Simulation summary

r2SCAN+rVV10 gives the reaction O-H* + O-BCl2* → (O)2BCl* + HCl (later ligand exchange; following O-H* + BCl3 → O-BCl2* + HCl; the grafted B is bonded to two O of the surface) on hydroxylated monoclinic HfO<sub>2</sub> (001) with a bridging OH density of 7.6 nm⁻² (simulation box cross-sectional area: 1.06 nm2) (remark: the saddle covers only part of the step; charges from the smooth valence density) a transition-state Bader charge of the reacting oxygen atom of -1.35 e, a transition-state Bader charge of the reacting hydrogen atom of 0.67 e, a transition-state Bader charge of the reacting boron atom of 2.23 e and a transition-state Bader charge of the reacting chlorine atom of -0.69 e.
r2SCAN+rVV10 gives the reaction O-H* + SiH3(NiPr2) → O-SiH3* + HNiPr2 (first ligand exchange) on m-ZrO<sub>2</sub>(-111) carrying 2.3 terminal OH/nm², 2.3 bridging OH/nm² and 2.3 H<sub>2</sub>O/nm² (slab model with a 1.33 nm² lateral cell) (remark: other bonds change too) a transition-state Bader charge of the reacting O atom of -1.30 e, a transition-state Bader charge of the reacting H atom of 0.56 e, a transition-state Bader charge of the reacting Si atom of 3.02 e and a transition-state Bader charge of the reacting N atom of -1.41 e.